First-principles data

1. MoTiNbS6 in P3m1: DFT (LDA) (remark: doubtful: the average over energy may be far from the value at the Fermi level itself, and can even change the other way) density of states within about 0.2 eV of the Fermi level 0.484 states/eV per atom
2. Mg5AgIn in P4/mmm: vdW-DF-C09 density of states within about 0.2 eV of the Fermi level 0.323 states/eV per atom